[HSE] Mg₂AsH (R-3m): calculated band-gap energy = 0.00 eV
[GGA-PBEsol] magnesium cadmium zinc oxide (MgCd₂Zn₄O₇) (Cm), ε_biax = +0.5% in the (001) plane: calculated band-gap energy = 0.59 eV
[HSE] lithium aluminum sulfide (LiAlS₂) (R-3m), lattice parameters set to LiRhS₂ values: calculated band-gap energy = 3.34 eV
[evGW0@r2SCAN] AuGeAs (R3m), lattice parameters set to AuSiAs values: calculated band-gap energy = 0.86 eV
[HISS+SOC] Al₂S₂Se (Cc): calculated band-gap energy = 4.54 eV
[HSE] Ga2Al2N3As (Cmm2), on the lattice of Ga2Al2N3P: calculated band-gap energy = 0.28 eV
[HSE] HfTaCd intermetallic (P4/nmm): calculated band-gap energy = 0.00 eV
[HSE] Pt₂NiCuAl₂ intermetallic (R3m), under +2.25% shear between [1-100] and [11-20]: calculated band-gap energy = 0.00 eV
[r²SCAN] ZrZnSn intermetallic (P6₃/mmc): calculated band-gap energy = 0.00 eV
[GGA-PBEsol] wurtzite BP (P63mc), -3% biaxial strain in the (0001) plane: calculated band-gap energy = 0.35 eV; vs experiment: unstrained BP (zinc blende, F-43m): band gap = 2.0 eV
[DFT-LDA] double perovskite TaLa₂NaO₆: calculated band-gap energy = 3.99 eV
[r²SCAN] thallium cadmium rhodium chloride (TlCdRhCl₆) (P312), under biaxial strain of +1% in the (10-10) plane, other dimensions fixed: calculated band-gap energy = 1.98 eV
[DD-RSH-CAM] LiBSiO₄ (I-4): calculated band-gap energy = 11.21 eV
[r²SCAN] Sn₃S₃Se₂Te (P3m1), lattice parameters set to Zr₃S₃Se₂Te values: calculated band-gap energy = 0.00 eV
[HISS] NbAuLi (Cmme), at 12 GPa: calculated band-gap energy = 0.00 eV
[DD-r2SCANH] BiTlNa₂I₃Br₃ (P1): calculated band-gap energy = 3.90 eV